Calculated properties

non-crystalline In-Zn oxide of metal composition In:Zn = 1:5, 78 O atoms, pristine structure from quench run 6 / r²SCAN (remark: not checked against measurements; a learned potential made the glass) / O 1s XPS binding energy shift from the all-O average (initial-state approximation, mean of the 3 sites bonded to 2 In and 1 Zn) -0.32 eV / O 1s XPS binding energy shift from the all-O average (initial-state approximation, mean of the 11 sites bonded to 2 In and 2 Zn) 0.02 eV / O 1s XPS binding energy shift from the all-O average (initial-state approximation, mean of the 4 sites bonded to 1 In and 2 Zn) -0.39 eV / O 1s XPS binding energy shift from the all-O average (initial-state approximation, mean of the 31 sites bonded to 1 In and 3 Zn) 0.04 eV / mean initial-state O 1s BE shift of the 27 atoms with 4 Zn nearest neighbors (vs. the overall O mean) 0.05 eV
Ge-Ge bond scission of the Ge model cluster GeH(GeH3)(OH)-GeH3 by H3O⁺-mediated acid hydrolysis in water, 3 more waters included explicitly, 1 mol dm⁻³ etchant, proceeds directly with no adduct / r2SCAN-D4/SMD//B3LYP-D4 (remark: this method missed its lab check; the change with temperature is unreliable; probably too high, as the hydronium must stay beside the bond; ωB97M-V's barriers for Ge and SiGe are far above those from measured etch rates) / log10 of the Eyring rate constant per bond (s⁻¹) at 80 °C and 1 M etchant -13.2 / log10 of the Eyring rate constant per bond (s⁻¹) at 160 °C and 1 M etchant -10.2
FeAl [Pm-3m], in tension along [110], other stresses relaxed / r²SCAN (remark: a lower, probably false magnetic state was set aside; run without spin, though a magnetic state lies lower at the highest stress; past the first instability in r2SCAN) / length of the most stretched Fe–Al bond at 22.5% tensile strain 2.803 Å / length of the most stretched Fe–Al bond at 25% tensile strain 2.846 Å / length of the most stretched Fe–Al bond at 27.5% tensile strain 2.889 Å / length of the most stretched Fe–Al bond at 30% tensile strain 2.932 Å / length of the most stretched Fe–Al bond at 32.5% tensile strain 2.975 Å
α-cristobalite SiO2(101) with 4.9 F per nm², one impact of a neutral 25 eV Ar atom, incident along the normal, aimed at a point 0.1 Å from the highest Si atom, on a line that passes 0.72 Å from F 1.3 Å above the top and 0.10 Å from Si 0.1 Å below the top, slab at 0 K, at the moment of the greatest force on the projectile / r2SCAN molecular dynamics (remark: one trajectory, not a mean) / force on the incident particle 25.8 eV/Å / nearest-neighbour projectile–F separation d_NN 1.62 Å / projectile depth below the topmost host atom (negative if above) -2.48 Å / E_k(projectile) 13.16 eV
beta-gallium oxide [C2/m], Cr replacing Ga, octahedral Ga site, charge state +1, 2 unpaired electrons, no free-carrier scattering, 1×10²⁰ cm⁻³, axes b < c < a / PBEsol (partly with r2SCAN force constants) + T-matrix and Boltzmann transport (remark: the same calculation in r2SCAN missed its lab check on dopants that give free carriers; the defect's scattering is probably a little low; leaves out scattering by the defect's spin or reorientation; the change in the bonds probably reaches beyond the atoms calculated; sensitive to a small gap between the defect's levels) / lattice thermal conductivity κ_lat in the [100] direction at room temperature 11.6 W m⁻¹ K⁻¹ / lattice thermal conductivity along the b axis at room temperature 18.9 W m⁻¹ K⁻¹ / lattice thermal conductivity κ_L along c* at room temperature 15.3 W m⁻¹ K⁻¹
a-In–Ga–Zn–O with cation ratio In:Ga:Zn = 2:1:1, In atom (neighbours O at 2.07, 2.09, 2.15, 2.17 and 2.24 Å; nearest metal Ga at 3.14 Å; 3.64 Å from the defect) at an O vacancy (charge +2; the missing O was bonded to 2 Ga and 1 Zn; nearest metals Ga at 1.8 Å, Zn at 1.9 Å, Ga at 2.7 Å, Ga at 2.7 Å and Ga at 3.4 Å) / LAK on r2SCAN geometries (remark: such values missed their lab check, which had only other elements; a learned potential made the glass) / C_Q (e²qQ/h) of ¹¹⁵In -162 MHz / asymmetry η_Q of the quadrupole coupling tensor 0.61
the reaction Rh(EtCp)(chd)* + O* → Rh(cyclo[CH2CHCHCHCHCH])(EtCp)* + OH* on Rh(100), chd: 1,3-cyclohexadiene / harmonic transition-state theory on rev-vdW-DF2 (remark: this method missed its lab check on barriers; an adsorbate's ring lies on the surface, and has nearly left its metal) / log₁₀(k_−1/s⁻¹), reverse step, per site with θ = 1 for each reacting adsorbate, T = 300 °C -29.2
Ru(acac)3* ⟶ Ru(acac)2* + acac* over Ru(10-15) at a precoverage of 5.9 CO nm⁻², 1.69 nm² cell, acac: acetylacetonate / RPBE//rev-vdW-DF2 / transition-state energy relative to that on the clean surface, both referenced to the gas phase 3.08 eV
HF(ads) → F(ads) + H(ads) on RuAl(100) (Al termination) with 14.9 F nm⁻² preadsorbed, periodic surface cell of 1.07 square nanometres / r2SCAN+rVV10//rev-vdW-DF2 (remark: not checked against measurements; the surface itself rearranges; the layer rearranges into a higher form than its reference, and a lower one may exist) / reaction energy E_rxn, non-interacting separate adsorbates -1.20 eV
O interstitial near the amorphous Al2O3/amorphous In3GaZn2O8 interface, 2.6 Å into the amorphous In3GaZn2O8 from interface 2, bonded to 1 O + 1 Zn at charge +1, bonded to 1 Ga + 1 In + 1 Zn at charge -2, Fermi level at the VBM of amorphous In3GaZn2O8, against O2 molecules / r²SCAN (remark: one site in one model; not converged with the cell's size; not checked against measurements) / E^f (q = +1) 0.75 eV
MoBr4 adsorbed on a silicon-terminated Mo3Si(110) slab precovered with 7.4 bromine atoms per nm², periodic surface cell of 1.35 square nanometres / r2SCAN+rVV10//rev-vdW-DF2 (remark: the same calculation in rev-vdW-DF2 missed its lab check on clean surfaces) / ΔE_ads (negative for stable adsorption) -0.51 eV
beryllium and tin co-doped zinc blende AlN, 16.7 at.% Be and 16.7 at.% Sn on the cation sublattice, fully relaxed, single Al32Be8Sn8N48 SQS / r2SCAN+rVV10 / effective number of nearest neighbors of N 3.9 / average first-shell bond length of N 1.900 Å
β-silicon nitride [P63/m], Ge–B defect pair (Ge(Si)–B(Si)), charge 0, spin 1/2, about Cs symmetry, nucleus: Si with 4 N at 1.70 to 1.81 Å, 1.81 Å from the atom with the most spin / HSE06 (remark: the isotropic part lacks core polarization) / A_iso(²⁹Si) 25.5 MHz / axial component b of the ²⁹Si hyperfine tensor (A∥ = a + 2b) 0.31 MHz
niobium nitride (NbN) [P-6m2], Cl bound to the Nb vacancy, 6 N and 8 Nb around the chlorine atom / r2SCAN+rVV10 on rescaled r2SCAN geometries (remark: not checked against measurements; the small cell strains the interstitial, raising its energy) / vacancy trapping energy of interstitial chlorine neglecting zero-point energy (positive when trapping is favorable) 5.09 eV / energy released when the vacancy captures an interstitial Cl atom (positive if exothermic, with r²SCAN zero-point correction) 5.12 eV
elementary step WF6* + Zn* → WF5* + ZnF* on W(110) / harmonic transition-state theory on optB88-vdW//rev-vdW-DF2 (remark: the same calculation in rev-vdW-DF2 missed its lab check on barriers; an adsorbed state has a lower form, perhaps behind a barrier; only an estimate, as no saddle converged; further bonds break past the saddle) / log10 of the forward reaction rate per site in s⁻¹ at unit coverages and 200 °C 10.1 / log10 of the forward reaction rate per site in s⁻¹ at unit coverages and 300 °C 10.4 / log10 of the forward reaction rate per site in s⁻¹ at unit coverages and 400 °C 10.5
initially bare Al(100), after adsorbing 0.8 N per nm², removal of one surface atom as Al(g), 1.27 nm² cell / r2SCAN+rVV10 (remark: not checked against measurements; a rebuilt layer, which a real surface needn't reach; an upper bound) / lowest removal energy found among the sites, with any ligands supplied by the surface 4.70 eV
Si(OSiH3)F2–OSiH3 + H3O⁺(aq) (Si–O acid hydrolysis, SiO2 cluster model), no extra explicit H2O, [etchant] = 1 M, associative mechanism / DLPNO-CCSD(T)/CBS//B3LYP-D4 plus ωB97M-V/SMD solvation (remark: this method missed its lab check; with so few waters the barrier may be far off) / maximum Gibbs energy rise from the reactants or any minimum to a later transition state at 25 °C 107.7 kJ mol⁻¹ / log10 of the Eyring rate constant per bond (s⁻¹) at 25 °C and 1 M etchant -6.1
bixbyite In2O3 [Ia-3], N on O's site next to a vacancy of O, net spin 0 μB at charge +3 and 1 μB at charge +2, in a metastable form at charge +2 / DD-r2SCAN (remark: one charge is never the lowest (negative U); the pair isn't bound at some charges) / generalized coordinate change ΔQ, charge states +3/+2 2.61 amu^½ Å / max. atomic displacement, +3/+2 0.14 Å
the gas-phase ligand exchange Mo(CH2CHCH2)Cp(CO)2 + SiH2Cl2 → MoHCp(CO)2 + SiHCl2CH2CHCH2 / transition-state theory with Eckart tunneling on PW6B95-D3(BJ)//ωB97X-D3(BJ) (remark: not checked against measurements; part of the path wasn't followed, so the barrier may be higher) / log10 of the high-pressure-limit rate constant (cm³ molecule⁻¹ s⁻¹) at 100 °C -34.4 / log10 of the high-pressure-limit rate constant (cm³ molecule⁻¹ s⁻¹) at 200 °C -30.4 / log10 of the high-pressure-limit rate constant (cm³ molecule⁻¹ s⁻¹) at 300 °C -27.8 / log10 of the high-pressure-limit rate constant (cm³ molecule⁻¹ s⁻¹) at 400 °C -25.9
the reaction Co(CO)4* → Co(CO)3* + CO* on Co/Si-terminated CoSi(100) precovered with 13.7 Si per nm², 1.17 nm² cell / harmonic transition-state theory on rev-vdW-DF2 (remark: this method missed its lab check on clean surfaces' barriers; the surface itself rearranges; the saddle has no imaginary mode on a rigid slab; may be too fast, as any rise to the separated fragments isn't counted) / log10(k_1/s⁻¹), forward step, T = 200 °C 10.0 / log10(k_1/s⁻¹), forward step, T = 300 °C 10.4 / log10(k_1/s⁻¹), forward step, T = 400 °C 10.8
a-In–Ga–Zn–O with cation ratio In:Ga:Zn = 3:2:1, In atom (bonded to 6 O; 3.75 Å from the defect) at an O vacancy holding two H (charge +2; as one H on metal and a hydroxyl; the missing O was bonded to 2 In and 2 Ga; nearest metals Ga at 1.7 Å, In at 2.3 Å, In at 2.4 Å, Ga at 2.6 Å and In at 3.5 Å) / LAK on r2SCAN geometries (remark: such values missed their lab check, which had only other elements; a learned potential made the glass; the sign means little, as η is near 1) / C_Q (e²qQ/h) of ¹¹⁵In 225 MHz
aluminum nitride (AlN), vacancy–S defect pair (V(N)–S(N)), charge -1, spin 1/2, about C1 symmetry, nucleus: Al with 3 N at 1.93 to 1.95 Å, 2.91 Å from the atom with the most spin / DD-PBE0 on HSE06 geometries (remark: the isotropic part lacks core polarization) / ²⁷Al isotropic hyperfine coupling constant 189 MHz / ²⁷Al dipolar hyperfine coupling b (A_∥ = a_iso + 2b) 14.5 MHz
RuTi [Pm-3m], Li replacing Ru / RPBE on r2SCAN geometries (remark: not checked against measurements) / heat of solution of lithium (references: bulk Li and bulk Ru) 1.78 eV
4H-silicon carbide, vacancy–Sc defect pair (V(C)–Sc(Si)), 4H polytype, charge -2, spin 1/2, on the hexagonal site of C and the quasi-cubic site of Si, about Cs symmetry, nucleus: Si with 4 C at 1.88 to 1.89 Å, 5.15 Å from the atom with the most spin, mean of 2 alike / r2SCAN on HSE06 geometries (remark: the isotropic part lacks core polarization) / A_iso(²⁹Si) -36.3 MHz / axial component b of the ²⁹Si hyperfine tensor (A∥ = a + 2b) -3.55 MHz
CdTe (F-43m) with Li replacing 1.56% of the Cd atoms (2.3×10²⁰ cm⁻³), non-SOC calculation, ordered array of charge-neutral dopants, undoped r2SCAN+rVV10 cell parameters / LAK on r2SCAN geometries (remark: not checked against measurements) / zone-folding-corrected Fermi velocity ratio v_F(doped)/v_F(undoped band) 0.98 / band-unfolding weight on the Fermi surface 98 % / Li band character at E_F 0.2 % / replaced-atom character of the undoped band at the Fermi surface 0.3 %
cleavage of RuF5* into RuF4* and F* on CsCl-structured RuSi(110) with Ru/Si termination and 14.4 preadsorbed Si per nm², periodic surface cell of 0.97 square nanometres / harmonic transition-state theory on rev-vdW-DF2 (remark: this method missed its lab check on clean surfaces' barriers; no saddle was found on the path; may be too fast, as any rise to the separated fragments isn't counted; further bonds break past the saddle) / log10 of the reaction probability per gas-surface collision at 300 °C 0.0
solid Ir(C9H15O2)3 (C9H15O2 has SMILES CCCCC(C(C)=O)=C(C)[O-]), molecular crystal, SG P-1, 2 f.u./primitive cell, hypothetical packing modeled on the Co analog / rev-vdW-DF2 (remark: this method missed its lab check on differences between like compounds; this functional's sublimation energies depend on the pseudopotentials) / static sublimation energy without vibrational contributions 204.0 kJ mol⁻¹ / Δ_subH at 298 K (approximated by static Δ_subE − 2RT) 199.0 kJ mol⁻¹ / intermolecular cohesive energy (molecules fixed in their crystal conformation) 221.2 kJ mol⁻¹ / ΔE_relax (isolated molecule, crystal geometry → optimized geometry) -17.2 kJ mol⁻¹
non-crystalline Ga-Zn oxide of metal composition Ga:Zn = 5:1, O atom (bonded to 3 Ga; to 4 Ga without the defect; 2.64 Å from the defect) at an O vacancy holding two H (charge +2; as one H on metal and a hydroxyl; the missing O was bonded to 3 Ga; nearest metals Ga at 1.6 Å, Ga at 2.6 Å, Ga at 3.0 Å, Ga at 3.3 Å and Ga at 3.3 Å) / r²SCAN (remark: such values missed their lab check; a learned potential made the glass) / ¹⁷O quadrupolar coupling constant C_Q 3.78 MHz / asymmetry η_Q of the quadrupole coupling tensor 0.35
reaction MoOCl4* + H* → MoOCl3* + HCl* on Mo(321) precovered with 10.8 H per nm², periodic surface cell of 1.11 square nanometres / harmonic transition-state theory on rev-vdW-DF2 (remark: this method missed its lab check on clean surfaces' barriers; it may split as it lands; close to its periodic image, so may depend on the cell's size; the path's real top is probably higher; only an estimate, as no saddle converged; may be too fast, as any rise to the separated fragments isn't counted; further bonds break past the saddle) / log10 of the forward reaction rate per site in s⁻¹ at unit coverages and 200 °C 4.5 / log10 of the forward reaction rate per site in s⁻¹ at unit coverages and 300 °C 6.2 / log10 of the forward reaction rate per site in s⁻¹ at unit coverages and 400 °C 7.5
Ru single adatom on one-layer WSe2, 3% biaxial stretch / rev-vdW-DF2 (remark: the same calculation in r2SCAN+rVV10 missed its lab check on metal adatoms) / adsorption energy relative to the free atom (negative = bound) -2.691 eV
amorphous In-Ga oxide (In:Ga = 2:1), In atom (neighbours O at 2.06, 2.08, 2.08, 2.13 and 2.26 Å; nearest metal In at 3.10 Å; 2.07 Å from the defect) at an O vacancy (charge +2; the missing O was bonded to 2 In and 2 Ga; nearest metals In at 2.1 Å, Ga at 2.2 Å, In at 2.2 Å, Ga at 2.5 Å and Ga at 3.7 Å) / r²SCAN (remark: such values missed their lab check, which had only other elements; a learned potential made the glass) / C_Q (e²qQ/h) of ¹¹⁵In -158 MHz / asymmetry η_Q of the quadrupole coupling tensor 0.83
adsorbed SiH3N(CH3)2 on the silicon-terminated (111) surface of CoSi2 already bearing 3.6 CO per square nanometer, periodic surface cell of 1.12 square nanometres / rev-vdW-DF2 (remark: this method missed its lab check on clean surfaces) / ΔE_ads (negative for stable adsorption) -1.00 eV / change in adsorption energy relative to the clean surface (positive = weaker binding) 0.01 eV